Computed values

With DFT (PBEsol), we obtain for NiAg2In in No. 139 (remark: doubtful) a Fermi-surface average of vF of 8.245 10⁵ m/s. Calculations on YPt in Pm-3m with HSE06 hybrid DFT yield a density of electronic states g(E) within roughly 0.2 eV on either side of the Fermi level of 0.460 states/eV per atom and a Fermi-surface average of vF of 9.495 10⁵ m/s. Calculations on YPdAs in No. 216 (constrained to the YPdSb lattice) with DFT (PBEsol) (remark: without LO-TO splitting) yield a top zone-centre optical mode of 154 cm^-1. Calculations on PbTi2SnO6 in No. 38 ((001) in-plane biaxial strain of +3.6%, no out-of-plane cell relaxation) with DFT (PBEsol) yield an εs of 45.3.